Simulation summary

Calculations on CdMg2O3 (P-3m1, trigonal) with DFT-HSE06 yield a net spin moment of 0.0 μB/atom. Calculations on Zr2Ga (I4/mcm) with DFT-r2SCAN yield a net spin moment of 0.0 μB/atom. Calculations on Ir2InB2 (I4/mmm) with DFT-r2SCAN yield a net spin moment of 0.0 μB/atom. Calculations on Co6CuLa12 (Im-3, cubic) with DFT-r2SCAN (remark: the magnetic order is undecided) yield a net spin moment of 0.0 μB/atom.